BiSrTe2F, neutral tellurium on the bismuth site (Te_Bi) in a sheet, 20 atoms per supercell, pure elements as reference | DFT (PBEsol) (remark: doubtful: the k-mesh, or the interpolation on it, may be too coarse) | formation energy E_f: 1.10 eV